Sb2AsS2 (C2/m) by HSE06+D3 => enthalpy of formation -0.22 eV per atom
Sc<sub>2</sub>Hf<sub>2</sub>N<sub>3</sub> (C2/m) by DFT-r2SCAN => bandwidth of hyperbolic dispersion 0.00 eV, lowest of the three principal plasma energies 2.63 eV, second-highest principal plasma energy divided by the highest 0.94, −ε′/ε″ (633 nm) 0.00, imaginary part of the interband dielectric function averaged over 800–2500 nm 27.8
Ta<sub>2</sub>VSe<sub>6</sub> (C2/m) by r2SCAN+rVV10 => cell volume per atom 22.9 Å3/atom
Bi<sub>2</sub>TeO<sub>6</sub>(110) slab (P2<sub>1</sub>/c) by DFT-r2SCAN => surface energy σ 0.89 J m-2